Within PBE+D3(BJ), Pb2ZrGeO6 (space group Pmm2) is found to have a V/N of 14 A^3/atom.
MgSiO2I2 (space group Pmm2) was studied in LDA, where its V/N equals 18 A^3/atom.